{"formula": "gallium vacancy near the interface of Al2O3 with the As-terminated (001) surface of In0.5Ga0.5As", "case": "8.4 Å from interface 2 on the In0.5Ga0.5As side, lower As-terminated In0.5Ga0.5As (001) abutting Al2O3, 4×As coordination", "xc": "HSE", "remark": "one site in one model; a metastable level; this method missed its lab check", "optical (vertical) defect level for charge -1 → -2, referenced to the valence band edge of In0.5Ga0.5As [eV]": 0.48, "ionic relaxation energy in charge state -2 after a vertical transition from charge state -1 [eV]": 0.35, "optical (vertical) defect level for charge -2 → -1, referenced to the valence band edge of In0.5Ga0.5As [eV]": 0.05, "ionic relaxation energy in charge state -1 after a vertical transition from charge state -2 [eV]": 0.08, "ΔQ = (Σ mi ΔR_i²)^½ between charge states -1 and -2 [amu^½ Å]": 5.5}